Computed values

With PBEsol on HSE06 geometries, we obtain for Mg on Al's site next to interstitial H in wurtzite AlN (P63mc) (charge -1, spin 1/2, about Cs symmetry, nucleus: N with 4 Al at 1.89 to 1.92 Å, 2.32 Å from the atom with the most spin) (remark: this charge is never the stable one) an a_iso(¹⁴N) of 7.62 MHz, a nitrogen-14 anisotropic hyperfine parameter (A∥ − a)/2 of 2.84 MHz, a ¹⁴N nuclear quadrupole coupling constant of 0.04 MHz and a Voronoi atomic spin population ρ of 0.054 electrons.